Calculated properties

Within DFT-HSE06, Cs2O8PbSe2 (R-3m) (on the lattice of Rb2PbSe2O8) is found to have a computed bandgap energy of 5.3 eV.
Within HSEsol, In2O4Zn (Imma) (on the lattice of ZnGa2O4) is found to have a computed bandgap energy of 2.7 eV.
BeCd2SeTe2 (P3m1) was studied in HSE12, where its computed bandgap energy equals 1.7 eV.
CdN2Si (I-42d) (+2.4% biaxial strain in the (001) plane) was studied in SOGGA, where its computed bandgap energy equals 1.8 eV.
Within mTASK, B3N2P (C222) (at 6 GPa) is found to have a computed bandgap energy of 1.9 eV.
Within DFT-HSE06, Ge2LaNbO6 (R3) is found to have a computed bandgap energy of 3.5 eV.
AlCdInTe4 (I-4) was studied in SCAN, where its computed bandgap energy equals 1.4 eV.
MnPt8 (I4/mmm) (+2.25% shear strain between [100] and [001]) was studied in r²SCAN+rVV10, where its computed bandgap energy equals 0.0 eV.
Within N12, Br4HfI2Rb2 (C2/m) (-2.4% uniaxial strain along [010]) is found to have a computed bandgap energy of 2.8 eV.
TiCoAl2 (P4/mmm) was studied in TM, where its computed bandgap energy equals 0.0 eV.
Within r²SCAN+rVV10, Ge2Mn2STe3 (R3m) (remark: not the ground state) is found to have a computed bandgap energy of 0.0 eV.
Mg3Se2Te (Imm2) was studied in DFT-PBEsol, where its computed bandgap energy equals 2.0 eV.